Computed values

## alpha-quartz silicon dioxide in P3221, vacancy–H defect pair (V_O–H_i), charge 0, spin 1/2, about C1 symmetry, nucleus: O with 2 Si at 1.61 to 1.62 Å, 1.62 Å from the atom with the most spin
DFT-HSE06 results
remark: this charge is never the stable one
¹⁷O Fermi contact term: -64.8 MHz
¹⁷O axial hyperfine parameter b with A∥ = a + 2b: -12.9 MHz
electric quadrupole interaction constant eQV_zz/h of O-17: -4.99 MHz
asymmetry parameter η: 0.35
N↑ − N↓ in the atom's Voronoi cell: 0.080 electrons
net s-electron spin within the atom's projector augmented-wave sphere: 0.007 electrons

## m-hafnium dioxide, B interstitial defect, charge 0, spin 1/2, about C1 symmetry, nucleus: O with 3 Hf at 2.01 to 2.11 Å, 2.63 Å from the atom with the most spin
r2SCAN on HSE06 geometries results
remark: this charge is never the stable one; in a test radical the isotropic part was over 25% off the all-electron value
¹⁷O Fermi contact term: -14.5 MHz
¹⁷O axial hyperfine parameter b with A∥ = a + 2b: -3.37 MHz

## sapphire (aluminium oxide), Cl–H defect pair (Cl_O–H_i), charge +1, spin 1/2, about C1 symmetry, nucleus: O with 4 Al at 1.87 to 1.99 Å and 1 H at 2.00 Å, 2.0 Å from the atom with the most spin
PBEsol on HSE06 geometries results
remark: this charge is never the stable one
¹⁷O Fermi contact term: -36.3 MHz
¹⁷O axial hyperfine parameter b with A∥ = a + 2b: -10.7 MHz
electric quadrupole interaction constant eQV_zz/h of O-17: 2.01 MHz
N↑ − N↓ in the atom's Voronoi cell: 0.062 electrons